DFT results

intermediate of the gas-phase ligand exchange Ta((CH3)3CN)(N(CH3)2)3 + AlH(CH3)2 → TaH((CH3)3CN)(N(CH3)2)2 + Al(N(CH3)2)(CH3)2, singlet spin state, old bonds retained alongside the new / r2SCAN-D4//ωB97X-D3(BJ) (remark: not checked against measurements) / ΔH_298 with respect to the isolated reactants: -150.4 kJ/mol
product complex of the gas-phase protolysis Co(Me-amd)2 + HCl → Co(Me-amd)Cl + HMe-amd, quartet; HMe-amd: N,N'-dimethylacetamidine, Me-amd: N,N'-dimethylacetamidinate / r2SCAN-D4//ωB97X-D3(BJ) (remark: not checked against measurements) / ΔH_298 with respect to the isolated reactants: -161.2 kJ/mol